Calculated properties

## SnZrO3 in Pm-3m, on the lattice of PbZrO3
GGA-PBE results
elastic constant C$_{44}$: 59.74 GPa
ν (Hill average): 0.289
v$_L$ (polycrystal): 6.539 km s⁻¹
speed of sound (shear waves, polycrystal): 3.559 km s⁻¹
Debye temperature derived from elastic moduli: 481.1 K